Calculated properties

Formula  Space group  Case  Functional  Result
Hf2CuZnGe2  Immm, orthorhombic  (112)-oriented surface, slab: large  DFT-r2SCAN  adsorption energy of OH by r2SCAN -1.24 eV
LiNi4Co4Ga3O16  P-4m2, tetragonal  (001)-oriented surface  DFT-r2SCAN  adsorption energy of OH by r2SCAN 0.42 eV
CuTaS2  P-3m1, trigonal  (0001)-oriented surface, slab: large  DFT-r2SCAN  adsorption energy of OH by r2SCAN 1.45 eV
TiBeSi  P63/mmc, hexagonal  (10-12)-oriented surface  DFT-r2SCAN  adsorption energy of OH by r2SCAN -2.33 eV; adsorption energy of Cl by r2SCAN -2.49 eV; adsorption energy of Cl less that of OH by r2SCAN -0.16 eV